Calculated properties

At the ωB97M-V/SMD//B3LYP-D4 with no outer waters level, [MoO3(C2H3O2)(C2H4O2)]⁻(aq) (distorted octahedral, singlet, ligand bound by 3 carboxyl O, protonated at carboxyl O; ligand, in any protonation state: acetate) shows a minimum WBI of the Mo–O bonds to the ligand's carboxyl donor atoms of 0.16, a highest Mo–O(carboxyl) Wiberg bond order of 0.29, a WBI_min(Mo–O_oxo) of 1.35 and a maximum Mo–O(oxo) Wiberg bond index (WBI) of 1.61.